Simulation summary

Crystal, Space group, System, Functional, Result
Hf3CdN, Cmcm, -, "the bands' velocities (r2SCAN, with PBEsol's spin-orbit correction)", "bare plasma frequency from the r2SCAN functional, after any correction for spin-orbit effects 3.47 eV"
MgZn2Se3, Cc, -, ensemble Monte Carlo (on r2SCAN's valleys corrected by HSE06), average electron velocity over the first 50 nm at 100 kV/cm 2.76 10⁷ cm/s; drift velocity of electrons in an electric field of 100 kV/cm 1.11 10⁷ cm/s
PtSnSe, P213, "temperature: 300, grain: 20", Boltzmann equation in PBEsol, "average lattice thermal conductivity at room temperature from the Boltzmann transport equation (PBEsol) 12.63 W/m-K; lowest directional κL at room temperature from the PBEsol phonon Boltzmann transport equation 12.63 W/m-K; lattice thermal conductivity anisotropy κ_max/κ_min at room temperature (PBEsol, BTE) 1.00; mean relative phonon linewidth at room temperature (BTE, PBEsol) 0.41 %; relative contribution of phonon coherences to the lattice thermal conductivity at room temperature (BTE, PBEsol) 0.69 %; mean phonon thermal conductivity κph at room temperature and 20 nm grain size from the Boltzmann transport equation with PBEsol force constants 2.49 W/m-K"
Cu2B2SeS3, C2, (30-1) face, r2SCAN+rVV10, γ_surf 0.6 J/m²
Zr2BN, Cmcm, -, r2SCAN meta-GGA, "r2SCAN electron-phonon resistivity at room temperature in the lowest-resistivity direction, including any SOC correction 25.67 μΩ-cm"
calciotantite (CaTa4O11), -, (21-30) face, r2SCAN meta-GGA, γ_surf 1.3 J/m²
Ag3HfTe4, P-43m, (310) face, r2SCAN meta-GGA, γ_surf 0.3 J/m²
Sr2OI2, Ibam, -, DD-r2SCANH with spin-orbit coupling, calculated E_gap 5.2 eV